DFT results

crystal	system	theory	remark	aluminum-27 A-tensor principal value closest to zero [MHz]	intermediate-magnitude principal component of A(²⁷Al) [MHz]	principal ²⁷Al hyperfine coupling of largest magnitude [MHz]
AlN (aluminum nitride)	C-C pair (C_N–C_N), charge +3, spin 1/2, about Cs symmetry, nucleus: Al with 3 N at 1.85 Å and 1 C at 2.24 Å, 3.15 Å from the atom with the most spin, mean of 2 alike	HSE06	the isotropic part lacks core polarization	3.96	4.25	12.4